Crystal  Symmetry  Functional  Result
triclinic C$_{30}$H$_{26}$N$_{12}$S$_{2}$  P$\bar{1}$, no. 2  r²SCAN+rVV10  m* of holes at 10° from the a-axis 3.1 mₑ; hole band mass in a direction inclined at 2° to [001] 22 mₑ
gamma-SeO$_{2}$  -  r²SCAN+rVV10  c-axis hole mass m$_{h}$,c 3.7 mₑ; m$_{h}$* (∥ b) 4.5 mₑ; hole mass along the a-axis 5.1 mₑ
In10SnS14  Pm  DFT-r2SCAN  m$_{h}$* (∥ b) 1.3 mₑ; effective hole mass along a direction tilted 4° from the normal to the b–c plane 2.8 mₑ; hole band mass in a direction inclined at 4° to [001] 5.1 mₑ
rhombohedral Sr$_{3}$InCrO$_{6}$  R$\bar{3}$c, no. 167  r²SCAN+U  hole effective mass m$_{h}$* in the (001) plane 17 mₑ; c-axis hole mass m$_{h}$,c 16 mₑ
triclinic C$_{18}$H$_{16}$BrFO$_{2}$  P1, no. 1  r²SCAN+rVV10  m$_{h}$* (∥ b) 6.3 mₑ
wurtz-stannite Cu$_{2}$CdSiS$_{4}$  -  DFT-r2SCAN  hole mass along the a-axis 0.59 mₑ; c-axis hole mass m$_{h}$,c 2.0 mₑ; m$_{h}$* (∥ b) 2.7 mₑ
orthorhombic Ca$_{3}$In$_{2}$Sb$_{4}$  Pnnm, no. 58  r²SCAN+rVV10  hole mass along the a-axis 0.11 mₑ; m$_{h}$* (∥ b) 0.35 mₑ; c-axis hole mass m$_{h}$,c 0.51 mₑ
monoclinic BaMnS$_{3}$  C2/c, no. 15  DFT-r2SCAN  m$_{h}$* (∥ b) 0.82 mₑ; m* of holes at 12° from the a-axis 1.1 mₑ; effective mass of holes at 12° to the ab-plane normal 2.9 mₑ